DFT results

| compound | case | method | remark | log K for binding at 25 °C |
|---|---|---|---|---|
| formation of [Sn(C2H4NO2)2] and 2 H2O from [Sn(C2H4NO2)(H2O)2]⁺ and C2H4NO2⁻ in aqueous solution | ligand, in any protonation state: glycinate | LC-ωPBE-D3(BJ)/SMD//B3LYP-D4 with no outer waters | the same calculation in ωB97M-V/SMD missed its lab check; the method's mean absolute error on like measurements is 10.4 log units | 15.1 |